First-principles data

According to r2SCAN, MoAl2 (P2/m, no. 10) has a Mo-site bond length averaged over the 12 nearest neighbours of 2.784 Å.
At the PBEsol level, Mg2Zn2S3Se (Cmm2, no. 35) shows a formation energy of -1.05 eV atom⁻¹.
At the r²SCAN+D3(BJ)-ATM level, Sr2SiO4 (Fddd) shows a computed band gap of 4.69 eV.
According to MACE-MPA-0 (machine-learned potential), Ag2TeI4 (I4/m, no. 87) (biaxially strained by -1.6% in the (100) plane) has a frequency of the lowest Γ-point optical mode (negative values denote imaginary frequencies) of 32.90 cm-1.
At the PBEsol level, Si4GeSn3 (Cm) (-3% uniaxial strain along [100], other dimensions held) shows a frequency of the lowest Γ-point optical mode (negative values denote imaginary frequencies) of 43.43 cm-1.
According to PBEsol, BaMgZrSe4 (P4/nbm, no. 125) ((001) plane strained biaxially by +2.4%, remaining dimensions unchanged) has a computed minimum direct band gap of 2.411 eV.
According to vdW-DF3-opt1, Li2In (Cmcm) has an atomic volume of 18.0 Å3/atom.
At the r2SCAN level, SrPb3S4 (Pm-3m, no. 221) shows an atomic volume of 26.9 Å3/atom.
According to PBEsol, MgAgZn (I4mm, no. 107) (remark: without LO-TO splitting) has a maximum zone-center phonon frequency (no LO-TO splitting) of 254 cm-1.
At the PBEsol level, La3AgAl3Ge2 (P-62m, no. 189) shows a ρ(300 K) of 116.1 μΩ-cm.
According to PBE0, alpha-GeTe (R3m) (at 2 GPa) has a computed band gap of 1.24 eV. As measured, GeTe (R3m) at ambient pressure has an optical gap of 0.8 eV (crystalline, approximate absorption edge, probably Burstein-shifted above the true gap).
At the r2SCAN level, Lu4PdPt3P4 (Fmm2) shows a formation energy of -1.39 eV atom⁻¹.